| Formula | Method | Energy of formation [eV/atom] |
|---|---|---|
| type-I clathrate Ba4Au3Ge20 | r2SCAN+rVV10 | -0.38 |